We ran DD-PBE0 on HSE06 geometries on nitrogen at the oxygen position next to a vacant oxygen site in monoclinic zirconium oxide [P2₁/c, monoclinic] (charge 0, spin 1/2, on the O site with 4 Zr at a mean 2.21 Å and the O site with 3 Zr at a mean 2.09 Å, about C1 symmetry, nucleus: Zr with 6 O at 2.04 to 2.27 Å, with the most spin) (remark: not checked against measurements) and found that its CQ(⁹¹Zr) is -52.3 MHz.